Q: What does r2SCAN+U+V give for Mg3CdV4F16 (Imm2) (element: V)?
A: The mean U by linear response in r2SCAN is 5.73 eV and the mean V to the ligands by linear response in r2SCAN is 1.63 eV.

Q: What does r2SCAN+U+V give for Li2VS2 (P-3m1) (element: V)?
A: The mean U by linear response in r2SCAN is 5.56 eV and the mean V to the ligands by linear response in r2SCAN is 0.42 eV.